DFT results

[r2SCAN+rVV10] Si(100)-(2×1), with one H on each dimer atom, etch step F2(g) → F (on a further Si and a further Si) + F (on the site's own Si), with the surface's Si-Si and Si-Ge parted (the first reaction of F2 near the Si-Ge back bond of (*Ge)2(*GeH)SiH; Ge in place of three of the site's Si neighbours), 1.18 nm² cell: zero-point correction to the reaction energy (from the separated reactants to the product) = 0.04 eV
[r2SCAN+rVV10] mono-Cl-terminated Ge(111), one Cl per top-layer Ge, etch step (*Ge)GeCl3 → *GeCl + GeCl2(g) (GeCl2 leaving; once the site has reacted with 2 HCl), surface unit cell of 1.25 nm² (remark: includes the strain of a crowded layer): zero-point correction to the reaction energy (to the separated products) = -0.05 eV
[r2SCAN+rVV10] HfO2 in non-crystalline form, reaction Hf-O + HBr → Hf-Br + H-O of one molecule with one Hf-O bond, breaking one 2.08 Å bond picked to give a low-energy product, where the target Hf has 6 bonds to O and the outgoing O has 3 to Hf, the breaking one meeting the others at 111° and 139° (remark: a learned potential made the glass; other bonds change too; the molecule falls apart with no barrier): zero-point correction to the reaction energy (from the free gas and the empty glass) = 0.19 eV
[r2SCAN+rVV10] clean rutile-type GeO2(110), etch step HCl(g) → Cl (on 1 Ge) + H (on 1 O) (HCl splitting its H-Cl bond, starting over Ge and O), 1.07 nm² supercell (remark: sensitive to the slab's thickness): zero-point correction to the reaction energy (from the separated reactants to the product) = 0.16 eV
[r2SCAN+rVV10] otherwise clean Si(001)-2×1, with its top layer of Ge, reaction SiHCl2* → SiHCl* + Cl* (decomposition of an adsorbed fragment; the group's Cl moves to a surface Ge atom that is three or more bonds from its site, and its Si atom bonds to a surface Ge atom that is two bonds from its site) at the two atoms of one dimer (Ge-SiHCl2 and Ge-H), 2.36 nm² cell (remark: a state with two lone dangling bonds may have a lower, spin-polarized form): zero-point correction to the reaction energy = 0.00 eV
[r2SCAN+rVV10] fluorinated β-Ga2O3(010), with 11.6 F per nm², ligand transfer F* + BCl3 → Cl* + BFCl2, which hands Cl to a top Ga atom (originally bonded to 3 F and 2 O; already with 2 Cl in place of as many F), 1.37 nm² cell (remark: the ligand ends on another atom; the surface is metastable, as it has a lower form): zero-point correction to the reaction energy (from the separated reactants to the separated products) = 0.02 eV
[r2SCAN+rVV10] fluorinated monoclinic ZrO2(-111), with 18.0 F per nm², etch step *ZrF5 + *O + HF(g) + HF(g) → *ZrF5-F + *O-H + HF(g) (HF splitting its H-F bond over ZrF5 and O, with a second HF as the proton's relay), 1.33 nm² supercell (remark: other bonds change too; the product isn't quite the equation's; the surface is metastable, as it has a lower form): zero-point correction to the reaction energy (from the separated reactants to the separated products) = 0.12 eV
[r2SCAN+rVV10] amorphous Hf2Si2O5N2, reaction Si-N + HF → Si-F + H-N of one molecule with one Si-N bond, at one 1.78 Å bond picked for a low transition state and for a low product, with the attacked Si bonded to 3 O and 1 N, and the leaving N to 3 Si at angles of 116° and 120° to the bond (remark: a learned potential made the glass; the molecule splits at another bond first): zero-point correction to the reaction energy (from the free gas and the empty glass) = 0.14 eV